DFT results

Calculations on Na2Mg2SbAs (P4/nmm, #129) (2/2 SL) with CAM-B3LYP yield a cell volume per atom of 24.6 A^3/atom.

With PET-OMat-S (machine-learned potential), we obtain for CaAuCuGe2 (I-4m2) a cell volume per atom of 19.5 A^3/atom.

With DFT (LDA), we obtain for Ag2AlSn (P4/mmm, #123) a cell volume per atom of 18.0 A^3/atom.

Calculations on YCd2SbO6 (R3, #146) with HISS yield a cell volume per atom of 12.9 A^3/atom.

With DFT-PBEsol, we obtain for SrAuP (Cmc21, #36) a cell volume per atom of 23.8 A^3/atom.

With SevenNet-0 (machine-learned potential), we obtain for TiTaAl2 (Cmmm, #65) a cell volume per atom of 16.5 A^3/atom.

Calculations on CaCu3 (R-3m, #166) with GAM (remark: doubtful: it relaxed to a cell whose proportions differ from the given one's by over 8%) yield a cell volume per atom of 18.8 A^3/atom.

With hybrid DFT (HSE06), we obtain for SrRuP (P4/nmm) a cell volume per atom of 24.3 A^3/atom.

With LC-ωPBE, we obtain for YScGa2N4 (P4mm, #99) a cell volume per atom of 11.3 A^3/atom.

With PET-OMat-S (machine-learned potential), we obtain for GaAl2PAs2 (P3m1, #156) (+1.2% isotropic strain within the (0001) plane) a cell volume per atom of 23.1 A^3/atom.

Calculations on CaLa2InS (P4/mmm, #123) with r²SCAN+D3(BJ)-ATM yield a cell volume per atom of 32.0 A^3/atom.

Calculations on Mn4Pd3Cu (P4/mmm, #123) with HISS (remark: not the ground state) yield a cell volume per atom of 15.5 A^3/atom.